DFT results

crystal & symmetry & method & remark & heat of formation [eV per atom] \\
\hline
YGeBi & Cmcm & DFT-PBEsol & - & -0.65 \\
As2S2Se & R3m & HSE06+D3(BJ) & - & -0.13 \\
orthorhombic CuBSSe & I2$_{1}$2$_{1}$2$_{1}$, No. 24 & DFT (r2SCAN) & - & -0.32 \\
cubic ordered Ta$_{0.5}$Nb$_{0.5}$ & Fd$\bar{3}$m, No. 227 & LAK & - & 0.02 \\
orthorhombic CaSi$_{3}$Ge & Fmm2, No. 42 & DFT-PBEsol & - & -0.12 \\
orthorhombic Cu$_{2}$CdGeS$_{2}$Se$_{2}$ & Fmm2, No. 42 & hybrid DFT (HSE06) & - & -0.50 \\
orthorhombic ordered Zr$_{0.25}$Ti$_{0.75}$C & Pmmm, No. 47 & optB88-vdW & doubtful: it includes the strain energy of another functional's geometry & -0.97 \\
orthorhombic LiAgTe & Cmme, No. 67 & WC & doubtful: it includes the strain energy of another functional's geometry & -0.41 \\
rhombohedral PbZn$_{3}$Se$_{2}$Te$_{2}$ & R3m, No. 160 & DFT (LDA) & doubtful: it includes the strain energy of another functional's geometry & -0.36 \\
orthorhombic ordered Mg$_{0.75}$Zn$_{0.25}$Te & Pmm2, No. 25 & PET-MAD-S 1.6 (machine-learned potential) & - & -0.95 \\
tetragonal Ta$_{2}$VRh & P4/mmm, No. 123 & OFR2 & - & -0.30 \\
Mg2ScGe & P4/mmm & PET-OMat-S (machine-learned potential) & - & -0.35 \\